DFT results

- AuCuRhMg$_3$Y$_3$ in P-6, #174: DFT (r2SCAN) EFG V$_{zz}$ (Y) 3.87 ×10²¹ V/m², (V$_{xx}$ − V$_{yy}$)/V$_{zz}$ at the Y site 0.62, EFG V$_{zz}$ (Mg) -0.35 ×10²¹ V/m², (V$_{xx}$ − V$_{yy}$)/V$_{zz}$ at the Mg site 0.14, magnitude of the Mg quadrupole coupling constant 1.68 MHz, highest zero-field quadrupole resonance frequency of the Mg nuclei 0.501 MHz
- Ti2VNi12Al in P-6m2: DFT (r2SCAN) electron occupation of the 3d subshell per titanium atom 3.0, band center ε_3d − E$_F$ of occupied Ti states -2.89 eV, electron occupation of the 3d subshell per vanadium atom 3.9, band center ε_3d − E$_F$ of occupied V states -2.96 eV, electron occupation of the 3d subshell per nickel atom 8.8, band center ε_3d − E$_F$ of occupied Ni states -2.33 eV
- HfNiRhAu in Pmmm: DFT (r2SCAN) nearest-neighbour Hf–Rh distance 2.70 Å, nearest-neighbour Ni–Au distance 2.70 Å
- zinc nickel fluoride (ZnNi$_2$F$_6$) in P4$_2$/mnm, #136: r2SCAN+U dE_g/dP 14.7 meV/GPa, calculated ∂E$_g$/∂(ln V) -1.78 eV, calculated rate of change of the minimum vertical gap with the natural logarithm of volume -1.78 eV, log-log slope of magnetic moment versus volume 0.04, hydrostatic bulk modulus 121 GPa
- manganese rhodium selenide (Mn$_3$Rh$_2$Se$_8$) in C2/m, #12: DFT (r2SCAN) E(VB) − E(VB−1) in the spin channel of the valence-band maximum 0.10 eV
- bismuth tin telluride (Bi$_4$SnTe$_7$) in P-3m1, #164: r2SCAN+rVV10 energy offset between the first and second valence bands 0.05 eV
- Hf-Fe-Co compound Hf$_3$Fe$_2$Co$_7$ in R-3m, #166: DFT (r2SCAN) net magnetization 1.1 μB/atom
- ordered TiGa$_{0.5}$Al$_{1.5}$ in Cmmm, #65: DFT (r2SCAN) Fermi-level DOS projected onto Ti 3d orbitals (per eV per Ti atom) 0.86, Fermi-level DOS projected onto Ga 4s orbitals (per eV per Ga atom) 0.029, Fermi-level DOS projected onto Ga 4p orbitals (per eV per Ga atom) 0.13, Fermi-level DOS projected onto Al 3p orbitals (per eV per Al atom) 0.12